| formula | symmetry | theory | elastic Debye temperature θD [K] |
|---|---|---|---|
| rhombohedral BaCaIrGa intermetallic | R3m, #160 | PBEsol | 126.7 |
| NiAuBi3 | P21/m | PBEsol | 142.4 |
| K2HfZrO6 | Cm | HSE06 | 415.2 |
| NiCuAl2 | R3m | PBEsol | 439.1 |
| orthorhombic Al2PSb | Pmn21, #31 | PET-OMAD-S (machine-learned potential) | 344.3 |
| Y6AsN2S2 | C2/m | PBEsol | 419.4 |
| rhombohedral SbAsP6 | R3, #146 | LDA | 264.3 |
| hexagonal zirconium titanium cobalt sulfide (Zr3Ti3CoS2) | P-62m, #189 | HSE06 | 500.8 |
| orthorhombic CsRbBr2F2 | Cmcm, #63 | LDA | 174.5 |
| orthorhombic V2PdNi intermetallic | Cmmm, #65 | r2SCAN | 466.2 |
| monoclinic tin germanide (Sn3Ge4) | C2/m, #12 | MACE-MPA-0 (machine-learned potential) | 199.8 |
| SrAg5Se4 | Immm | PBEsol | 168.9 |
| orthorhombic Pt3AgCu4 intermetallic | Pmm2, #25 | EAM (force field) | 235.1 |
| Sc2SbBi | Pbcm | PBEsol | 264.8 |
| orthorhombic V3SiC | Cmcm, #63 | PBEsol | 690.9 |
| orthorhombic In4GaAsSb4 | Imm2, #44 | PBEsol | 209.5 |